Calculated properties

gaseous SiHFBrI⁻, doublet, anion of: bromofluoroiodosilane
functional: ωB97X-D3(BJ)
θ(Br–Si–I): 158 deg
θ(F–Si–H): 105 deg
θ(F–Si–I): 96 deg
θ(H–Si–I): 96 deg